Zr2Br3Cl5 (space group P1); TPSS (remark: doubtful); electron effective mass m*: 3.16 m_0
MgCdZn4O6 (space group Cm, no. 8); DFT-PBE; electron effective mass m*: 0.16 m_0
MgGeTi2O6 (space group R3, no. 146); DFT-PBE (remark: doubtful); electron effective mass m*: 2.51 m_0
ZnCdV2O7 (space group C2, no. 5); DFT-PBEsol; electron effective mass m*: 1.83 m_0
Ba2SO5 (space group C2/m, no. 12); DFT-PBE; electron effective mass m*: 0.51 m_0
SnGe7Se5S3 (space group Pm); rev-vdW-DF2; electron effective mass m*: 0.25 m_0
VCoSi (space group F-43m, no. 216); DFT-r2SCAN; electron effective mass m*: 0.39 m_0
Al2InGa2P3As2 (space group Cm, no. 8); DFT-PBE; electron effective mass m*: 0.09 m_0
Al2In4SbAs4P (space group P1, no. 1); DFT-PBEsol (remark: doubtful: the gap is so narrow that the bands may be inverted); electron effective mass m*: 0.04 m_0
PbCaTi2O6 (space group I-42m, no. 121); DFT-PBE (remark: doubtful); electron effective mass m*: 0.86 m_0
HfSnSi2O8 (space group Cm, no. 8); DFT-PBEsol; electron effective mass m*: 0.47 m_0
HfTiS4 (space group P2/m), sheet, 2 layers; PBE+D3(BJ) (remark: doubtful); electron effective mass m*: 0.47 m_0
Ba2ZrHfO6 (space group P4/mmm, no. 123); DFT-PBEsol; electron effective mass m*: 0.48 m_0
ordered Mo0.5W0.5Te2 (space group C2/m, no. 12); DFT (LDA) (remark: doubtful); electron effective mass m*: 0.55 m_0
Cs2K2Ag2SbBi (space group Pm, no. 6); DFT-PBE; electron effective mass m*: 0.21 m_0
PbO (space group Pmn21), sheet, 4 layers; r2SCAN+D3(BJ) (remark: doubtful); electron effective mass m*: 0.27 m_0